First-principles data

- AuGaSe2 (space group I-42m): WC (remark: doubtful: it includes the strain energy of another functional's geometry) ΔEf -0.24 eV per atom
- As₂SSe₂ (space group R3̄m): rev-vdW-DF2 ΔEf -0.17 eV per atom